Relaxed structures from a DFT study of Ir on Si's site at the perfect 60° dislocation in Si (Fd-3m)

They can include metastable forms and reference structures, such as a clean host or a free molecule. Learned potentials proposed many of the starting structures, and made any amorphous part.

The defect in the dipole's cell (IrSi575, charge +1), relaxed in r2SCAN:
576
Lattice="18.2425 -18.9558 -1.0481 21.6862 18.9558 0.6063 0 0 15.3992" pbc="T T T"
Si 23.835 -0.401 -0.178
Si 25.98 0.438 -0.187
Si 17.627 -2.757 -0.066
Si 19.818 -16.199 0.012
Si 22.102 -15.406 0.023
Si 20.054 -6.711 0.048
Si 22.265 -5.92 0.046
Si 15.473 -3.593 0.002
Si 22.107 -3.555 -0.038
Si 24.317 -2.74 -0.018
Si 15.532 -15.352 0.077
Si 15.67 -13.026 0.147
Si 22.27 -13.038 0.073
Si 24.543 -12.28 0.112
Si 17.867 -12.217 0.092
Si 17.905 -9.866 0.109
Si 24.585 -9.889 0.107
Si 20.113 -9.072 0.081
Si 13.498 -6.83 0.146
Si 26.821 -6.683 0.117
Si 15.642 -5.946 0.084
Si 29.027 -3.384 0.121
Si 11.296 -3.171 0.142
Si 13.542 -9.148 0.176
Si 26.838 -9.098 0.165
Si 29.061 -5.81 0.177
Si 11.344 -9.887 0.345
Si 31.41 -2.758 0.317
Si 10.89 -0.923 0.329
Si 32.205 -0.566 0.341
Si 9.129 -6.139 0.482
Si 38.771 -0.403 0.514
Ir 34.227 0.547 0.524
Si 6.915 -6.787 0.607
Si 9.143 -3.855 0.593
Si 4.989 -2.744 0.757
Si 35.089 2.704 0.796
Si 30.822 3.818 0.881
Si 33.039 6.764 0.884
Si 5.429 -0.408 0.97
Si 7.704 0.313 1.039
Si 1.126 0.415 0.974
Si 30.827 6.105 1.004
Si 29.102 0.897 1.124
Si 8.399 2.62 1.133
Si 28.603 9.863 1.141
Si 28.669 3.137 1.344
Si 10.842 3.29 1.341
Si 10.842 5.742 1.295
Si 26.448 6.817 1.34
Si 13.087 9.057 1.311
Si 26.402 9.135 1.311
Si 24.3 13.072 1.348
Si 17.68 5.913 1.432
Si 24.304 5.934 1.4
Si 13.095 6.632 1.358
Si 19.892 6.713 1.433
Si 19.836 9.079 1.4
Si 15.342 9.86 1.37
Si 22.048 9.882 1.376
Si 22.092 12.245 1.394
Si 15.385 12.254 1.363
Si 17.655 13.034 1.406
Si 24.454 15.425 1.421
Si 15.627 2.728 1.496
Si 22.322 2.747 1.546
Si 17.838 3.547 1.516
Si 24.477 3.581 1.48
Si 17.806 15.406 1.452
Si 20.096 16.204 1.471
Si 13.976 -0.452 1.672
Si 20.543 -0.41 1.726
Si 27.228 -0.3 1.749
Si 16.117 0.391 1.661
Si 22.724 0.404 1.735
Si 18.755 -3.561 1.877
Si 25.538 -3.503 1.942
Si 14.374 -2.802 1.921
Si 20.943 -2.758 1.866
Si 16.537 -16.223 1.972
Si 18.766 -15.393 1.953
Si 18.936 -13.031 2.007
Si 21.172 -12.235 2
Si 21.222 -9.866 2.008
Si 16.802 -9.086 2.039
Si 23.459 -9.082 2.023
Si 16.74 -6.734 2.012
Si 23.419 -6.701 1.984
Si 18.926 -5.922 1.965
Si 25.652 -5.89 2.02
Si 12.359 -3.903 2.048
Si 27.778 -2.626 1.995
Si 14.586 -12.24 2.076
Si 14.617 -9.909 2.104
Si 27.972 -9.928 2.109
Si 30.224 -6.63 2.128
Si 12.435 -6.185 2.123
Si 32.514 -5.881 2.235
Si 32.619 -3.495 2.248
Si 31.28 0.669 2.189
Si 10.241 -9.164 2.307
Si 34.952 -2.676 2.296
Si 35.41 -0.301 2.271
Si 10.23 -6.864 2.369
Si 37.718 0.406 2.44
Si 5.866 -5.964 2.553
Si 8.125 -2.947 2.551
Si 5.938 -3.637 2.654
Si 31.816 2.908 2.729
Si 34.005 3.653 2.653
Si 10.844 -0.89 2.775
Si 34.066 5.971 2.798
Si 2.179 -0.391 2.898
Si 4.469 0.406 2.937
Si 8.565 -0.665 2.96
Si 4.952 2.743 2.997
Si 29.73 6.816 2.974
Si 29.704 9.12 3.039
Si 7.298 3.464 3.061
Si 7.42 5.854 3.094
Si 27.562 6.039 3.245
Si 9.709 6.595 3.197
Si 11.961 9.896 3.218
Si 25.311 9.937 3.227
Si 12.151 2.627 3.322
Si 14.288 5.877 3.305
Si 16.524 6.692 3.344
Si 23.198 6.728 3.322
Si 16.482 9.072 3.305
Si 23.138 9.085 3.296
Si 18.719 9.867 3.323
Si 18.766 12.239 3.327
Si 25.344 12.264 3.261
Si 21.007 13.039 3.327
Si 25.576 2.788 3.422
Si 14.4 3.495 3.384
Si 27.668 3.714 3.367
Si 21.011 5.919 3.365
Si 21.178 15.403 3.384
Si 23.425 16.226 3.371
Si 12.691 0.309 3.501
Si 19.001 2.749 3.463
Si 21.188 3.559 3.45
Si 17.223 -0.418 3.629
Si 19.391 0.402 3.622
Si 23.939 -0.392 3.678
Si 26.115 0.477 3.674
Si 15.484 -3.595 3.848
Si 22.107 -3.553 3.813
Si 17.634 -2.762 3.791
Si 24.323 -2.743 3.836
Si 19.826 -16.194 3.866
Si 15.465 -15.428 3.899
Si 22.106 -15.395 3.875
Si 22.275 -13.028 3.923
Si 17.843 -12.248 3.939
Si 20.103 -9.083 3.93
Si 20.05 -6.716 3.896
Si 15.641 -5.95 3.941
Si 22.264 -5.922 3.895
Si 11.217 -2.99 3.855
Si 15.634 -13.073 3.981
Si 24.547 -12.267 3.96
Si 17.891 -9.886 3.958
Si 24.594 -9.875 3.956
Si 26.849 -9.078 4.014
Si 26.839 -6.654 3.967
Si 29.089 -5.768 4.025
Si 29.083 -3.318 3.972
Si 13.544 -9.174 4.059
Si 13.51 -6.865 4.053
Si 11.336 -9.896 4.21
Si 31.506 -2.641 4.167
Si 32.074 -0.306 4.184
Si 9.138 -6.094 4.32
Si 38.778 -0.41 4.347
Si 34.414 0.419 4.289
Si 6.924 -6.76 4.449
Si 9.134 -3.796 4.418
Si 5.013 -2.746 4.624
Si 34.918 2.744 4.565
Si 30.833 3.755 4.735
Si 33.018 6.756 4.75
Si 1.115 0.423 4.813
Si 5.529 -0.421 4.86
Si 30.813 6.057 4.86
Si 7.874 0.292 4.977
Si 8.432 2.626 4.995
Si 28.606 9.887 4.984
Si 10.849 5.747 5.15
Si 26.436 6.854 5.132
Si 26.398 9.166 5.13
Si 10.858 3.298 5.2
Si 24.304 5.94 5.243
Si 13.1 6.636 5.21
Si 13.09 9.06 5.162
Si 19.836 9.078 5.25
Si 15.346 9.862 5.22
Si 22.049 9.883 5.227
Si 22.094 12.247 5.245
Si 15.391 12.255 5.212
Si 17.655 13.049 5.243
Si 24.306 13.069 5.209
Si 15.616 2.728 5.343
Si 28.742 2.973 5.32
Si 24.466 3.584 5.332
Si 17.677 5.91 5.284
Si 19.891 6.71 5.285
Si 17.811 15.429 5.269
Si 24.469 15.424 5.283
Si 20.101 16.202 5.313
Si 22.313 2.752 5.389
Si 17.835 3.542 5.367
Si 13.843 -0.497 5.496
Si 16.013 0.38 5.497
Si 22.726 0.408 5.546
Si 20.557 -0.412 5.554
Si 18.757 -3.567 5.73
Si 20.943 -2.76 5.716
Si 27.253 -0.325 5.675
Si 16.503 -16.228 5.813
Si 18.747 -15.4 5.796
Si 21.167 -12.24 5.85
Si 23.417 -6.705 5.834
Si 18.931 -5.927 5.816
Si 12.285 -3.732 5.811
Si 25.542 -3.51 5.792
Si 14.375 -2.805 5.759
Si 18.927 -13.039 5.856
Si 14.594 -12.273 5.928
Si 21.218 -9.871 5.857
Si 16.802 -9.093 5.889
Si 23.457 -9.085 5.872
Si 16.746 -6.737 5.862
Si 12.385 -6.056 5.94
Si 25.652 -5.893 5.871
Si 27.79 -2.645 5.85
Si 14.629 -9.946 5.961
Si 27.976 -9.918 5.958
Si 30.229 -6.616 5.977
Si 32.517 -5.87 6.078
Si 32.636 -3.478 6.105
Si 10.24 -9.138 6.154
Si 10.219 -6.838 6.213
Si 34.98 -2.745 6.17
Si 35.459 -0.407 6.231
Si 31.378 0.644 6.201
Si 37.745 0.389 6.284
Si 5.883 -5.96 6.41
Si 8.185 -2.949 6.426
Si 29.101 0.872 6.403
Si 5.981 -3.63 6.518
Si 34.002 3.624 6.537
Si 31.817 2.925 6.629
Si 34.074 5.95 6.643
Si 2.155 -0.387 6.727
Si 4.428 0.418 6.747
Si 4.952 2.748 6.84
Si 29.719 6.836 6.811
Si 8.763 -0.723 6.919
Si 7.299 3.48 6.902
Si 7.42 5.866 6.939
Si 29.705 9.138 6.878
Si 9.71 6.605 7.045
Si 27.595 3.887 7.127
Si 27.511 6.169 7.061
Si 23.143 9.087 7.146
Si 11.964 9.905 7.066
Si 25.329 9.912 7.086
Si 25.361 12.251 7.117
Si 12.154 2.596 7.181
Si 14.397 3.486 7.238
Si 14.286 5.87 7.157
Si 21.02 5.918 7.215
Si 16.521 6.688 7.194
Si 23.207 6.731 7.172
Si 16.481 9.069 7.153
Si 18.715 9.872 7.168
Si 18.76 12.246 7.17
Si 21.003 13.037 7.175
Si 21.17 15.4 7.23
Si 23.41 16.23 7.213
Si 19.004 2.748 7.313
Si 25.577 2.788 7.259
Si 21.193 3.556 7.303
Si 17.223 -0.415 7.443
Si 12.752 0.283 7.425
Si 23.827 -0.404 7.515
Si 19.403 0.4 7.451
Si 25.969 0.436 7.504
Si 17.624 -2.758 7.634
Si 19.817 -16.199 7.713
Si 22.104 -15.403 7.723
Si 20.048 -6.721 7.748
Si 22.261 -5.926 7.745
Si 15.472 -3.594 7.702
Si 22.105 -3.56 7.661
Si 24.315 -2.742 7.68
Si 15.476 -15.434 7.765
Si 15.635 -13.082 7.841
Si 22.274 -13.034 7.773
Si 17.842 -12.251 7.79
Si 24.548 -12.271 7.811
Si 17.89 -9.89 7.808
Si 24.595 -9.876 7.807
Si 20.101 -9.086 7.781
Si 13.497 -6.83 7.847
Si 26.843 -6.651 7.817
Si 15.64 -5.947 7.784
Si 29.096 -3.309 7.831
Si 11.294 -3.169 7.843
Si 13.54 -9.149 7.878
Si 26.851 -9.077 7.864
Si 29.096 -5.763 7.879
Si 31.539 -2.641 8.036
Si 10.888 -0.921 8.03
Si 11.342 -9.884 8.05
Si 32.231 -0.332 8.127
Si 9.128 -6.139 8.187
Si 38.782 -0.418 8.216
Si 34.503 0.392 8.216
Si 6.914 -6.79 8.307
Si 9.142 -3.855 8.296
Si 34.943 2.728 8.436
Si 4.986 -2.745 8.458
Si 30.804 3.833 8.589
Si 33.029 6.766 8.589
Si 5.423 -0.409 8.672
Si 7.7 0.313 8.74
Si 1.133 0.413 8.675
Si 30.815 6.117 8.705
Si 29.051 0.905 8.847
Si 8.399 2.62 8.834
Si 28.604 9.858 8.842
Si 28.649 3.154 9.039
Si 10.843 3.29 9.041
Si 10.843 5.743 8.995
Si 26.447 6.818 9.038
Si 13.088 9.059 9.01
Si 26.401 9.136 9.009
Si 24.298 13.072 9.048
Si 17.682 5.913 9.131
Si 24.303 5.935 9.1
Si 13.097 6.633 9.057
Si 19.893 6.716 9.13
Si 19.835 9.084 9.096
Si 15.345 9.861 9.068
Si 22.048 9.884 9.075
Si 22.089 12.247 9.093
Si 15.388 12.256 9.061
Si 17.66 13.029 9.104
Si 24.45 15.425 9.121
Si 15.628 2.728 9.195
Si 22.322 2.747 9.245
Si 17.84 3.547 9.215
Si 24.478 3.581 9.18
Si 17.821 15.399 9.15
Si 20.108 16.194 9.171
Si 13.976 -0.452 9.371
Si 20.541 -0.412 9.424
Si 16.118 0.391 9.361
Si 22.72 0.403 9.432
Si 27.188 -0.301 9.452
Si 18.749 -15.401 9.648
Si 18.752 -3.566 9.575
Si 25.542 -3.502 9.636
Si 14.374 -2.802 9.62
Si 20.939 -2.761 9.563
Si 16.511 -16.238 9.676
Si 18.928 -13.04 9.706
Si 21.166 -12.239 9.698
Si 21.219 -9.87 9.706
Si 16.795 -9.097 9.737
Si 23.457 -9.082 9.721
Si 16.736 -6.742 9.71
Si 23.419 -6.702 9.682
Si 18.922 -5.927 9.664
Si 25.654 -5.887 9.718
Si 12.359 -3.902 9.748
Si 27.784 -2.616 9.692
Si 14.575 -12.265 9.773
Si 14.611 -9.927 9.8
Si 27.974 -9.925 9.808
Si 30.227 -6.626 9.829
Si 12.434 -6.184 9.823
Si 32.516 -5.888 9.934
Si 10.243 -9.169 10.015
Si 32.634 -3.503 9.97
Si 34.978 -2.764 10.041
Si 31.174 0.696 9.952
Si 10.231 -6.868 10.073
Si 35.486 -0.433 10.156
Si 37.754 0.379 10.163
Si 5.865 -5.965 10.252
Si 8.123 -2.946 10.251
Si 5.937 -3.638 10.353
Si 33.96 3.601 10.384
Si 10.843 -0.889 10.476
Si 31.755 2.92 10.459
Si 34.058 5.933 10.487
Si 2.167 -0.391 10.61
Si 4.461 0.406 10.641
Si 8.564 -0.664 10.66
Si 4.949 2.742 10.697
Si 29.73 6.814 10.685
Si 29.704 9.118 10.743
Si 7.297 3.464 10.76
Si 7.42 5.855 10.793
Si 27.558 6.046 10.947
Si 9.709 6.596 10.896
Si 11.962 9.897 10.916
Si 25.312 9.936 10.927
Si 12.152 2.627 11.021
Si 14.289 5.876 11.003
Si 16.525 6.69 11.042
Si 23.198 6.729 11.022
Si 16.484 9.07 11.002
Si 23.137 9.086 10.995
Si 18.72 9.867 11.023
Si 18.765 12.239 11.032
Si 25.343 12.263 10.961
Si 21.007 13.038 11.03
Si 25.575 2.79 11.126
Si 14.401 3.495 11.083
Si 27.664 3.724 11.07
Si 21.011 5.92 11.064
Si 21.176 15.402 11.095
Si 23.422 16.225 11.074
Si 12.692 0.309 11.2
Si 19.002 2.749 11.163
Si 21.189 3.559 11.15
Si 17.224 -0.419 11.328
Si 19.392 0.401 11.322
Si 23.926 -0.394 11.379
Si 26.096 0.477 11.381
Si 15.484 -3.598 11.547
Si 22.104 -3.555 11.508
Si 17.634 -2.763 11.49
Si 24.319 -2.744 11.529
Si 19.814 -16.197 11.566
Si 15.458 -15.44 11.609
Si 22.098 -15.397 11.571
Si 22.271 -13.03 11.621
Si 17.838 -12.254 11.638
Si 20.1 -9.086 11.629
Si 20.048 -6.719 11.593
Si 15.64 -5.953 11.639
Si 22.262 -5.924 11.592
Si 11.217 -2.99 11.554
Si 15.629 -13.083 11.681
Si 24.544 -12.269 11.657
Si 17.888 -9.891 11.656
Si 24.592 -9.877 11.654
Si 26.847 -9.082 11.712
Si 13.511 -6.871 11.75
Si 26.836 -6.658 11.665
Si 29.085 -5.773 11.724
Si 29.075 -3.324 11.67
Si 13.544 -9.181 11.755
Si 11.343 -9.921 11.909
Si 31.497 -2.657 11.875
Si 32.055 -0.323 11.887
Si 9.138 -6.094 12.02
Si 6.924 -6.76 12.149
Si 9.135 -3.796 12.117
Si 38.753 -0.413 12.104
Si 34.396 0.384 12.068
Si 5.012 -2.746 12.324
Si 34.918 2.715 12.281
Si 1.098 0.42 12.531
Si 30.837 3.752 12.486
Si 33.03 6.722 12.457
Si 5.528 -0.421 12.56
Si 30.816 6.054 12.573
Si 7.873 0.292 12.676
Si 8.432 2.626 12.694
Si 28.606 9.887 12.687
Si 10.848 5.745 12.848
Si 26.436 6.855 12.838
Si 26.398 9.166 12.832
Si 10.858 3.297 12.899
Si 24.304 5.942 12.945
Si 13.1 6.633 12.908
Si 13.089 9.055 12.86
Si 15.346 9.853 12.918
Si 22.049 9.882 12.927
Si 15.39 12.243 12.913
Si 22.093 12.246 12.947
Si 24.305 13.067 12.91
Si 15.616 2.727 13.042
Si 28.734 2.979 13.026
Si 24.467 3.586 13.037
Si 17.677 5.91 12.983
Si 19.891 6.709 12.985
Si 19.836 9.077 12.95
Si 17.657 13.027 12.961
Si 17.812 15.399 13.025
Si 24.468 15.423 12.985
Si 20.095 16.196 13.028
Si 22.314 2.753 13.09
Si 17.835 3.541 13.066
Si 13.844 -0.498 13.195
Si 16.014 0.379 13.196
Si 20.557 -0.411 13.257
Si 22.726 0.408 13.252
Si 18.758 -3.567 13.428
Si 20.945 -2.76 13.414
Si 27.237 -0.337 13.374
Si 16.497 -16.232 13.529
Si 18.74 -15.405 13.496
Si 21.164 -12.243 13.548
Si 23.412 -6.709 13.531
Si 18.931 -5.927 13.515
Si 12.286 -3.734 13.51
Si 25.527 -3.519 13.485
Si 14.376 -2.806 13.458
Si 27.769 -2.661 13.542
Si 18.925 -13.041 13.556
Si 14.591 -12.28 13.629
Si 21.216 -9.873 13.556
Si 16.801 -9.095 13.588
Si 23.454 -9.09 13.571
Si 16.745 -6.739 13.56
Si 12.387 -6.059 13.637
Si 25.645 -5.902 13.569
Si 14.627 -9.952 13.658
Si 27.971 -9.926 13.657
Si 30.219 -6.632 13.676
Si 10.245 -9.145 13.848
Si 32.509 -5.891 13.774
Si 32.615 -3.509 13.812
Si 10.222 -6.843 13.908
Si 34.945 -2.722 13.894
Si 31.347 0.585 13.912
Si 37.654 0.393 14.024
Si 5.883 -5.959 14.108
Si 8.186 -2.948 14.124
Si 35.315 -0.366 14.127
Si 29.079 0.873 14.078
Si 5.982 -3.629 14.217
Si 31.848 2.863 14.349
Si 34.048 3.554 14.296
Si 2.158 -0.387 14.433
Si 4.429 0.418 14.447
Si 34.081 5.9 14.352
Si 4.949 2.748 14.537
Si 29.723 6.837 14.519
Si 8.765 -0.722 14.617
Si 7.296 3.478 14.6
Si 7.417 5.863 14.638
Si 29.708 9.138 14.58
Si 9.707 6.599 14.744
Si 27.601 3.885 14.841
Si 27.515 6.167 14.767
Si 23.143 9.087 14.847
Si 11.96 9.895 14.764
Si 25.329 9.912 14.788
Si 25.361 12.25 14.817
Si 12.154 2.596 14.88
Si 14.397 3.485 14.937
Si 14.285 5.869 14.856
Si 21.019 5.917 14.916
Si 16.52 6.686 14.894
Si 23.206 6.731 14.873
Si 16.48 9.067 14.855
Si 18.716 9.863 14.873
Si 18.763 12.233 14.884
Si 21.002 13.035 14.879
Si 21.17 15.399 14.941
Si 23.41 16.229 14.915
Si 19.004 2.749 15.013
Si 25.582 2.789 14.963
Si 21.192 3.555 15.004
Si 17.223 -0.414 15.144
Si 12.753 0.283 15.124
Si 19.403 0.4 15.153
